Calculations on a 2D sheet of GaSe (uniaxial Δa/a0 = +0.5%, with a the shortest lattice vector) with r²SCAN yield a mean nearest-neighbour distance of 2.452 Å, a thickness between the outermost atoms of 4.748 Å, a distance from selenium to the closest atom in its first coordination shell of 2.463 Å, a distance from Se to its farthest first-shell neighbor of 2.467 Å and an in-plane transverse strain of -0.124 %.

Calculations on V2ZrHfS8 (P2/m) ([010], [100] shear strain component = +6.75%) with PBE+D3(BJ) yield a mean nearest-neighbour distance of 2.400 Å, a distance from vanadium to the closest atom in its first coordination shell of 2.371 Å and a distance from V to its farthest first-shell neighbor of 2.410 Å.

Calculations on Ir6LaLuB4 (P6/mmm) (under uniaxial strain of +3% in the [0001] direction, other dimensions fixed) with PBE yield a mean nearest-neighbour distance of 2.409 Å, a distance from boron to the closest atom in its first coordination shell of 2.246 Å and a distance from B to its farthest first-shell neighbor of 2.310 Å.

With PBEsol, we obtain for a sheet of GeVS2Se2 (on the lattice of TiVS2Se2) a mean nearest-neighbour distance of 2.361 Å, a thickness between the outermost atoms of 3.172 Å and an average distance from the Ge site to its 6 nearest neighbors of 2.426 Å.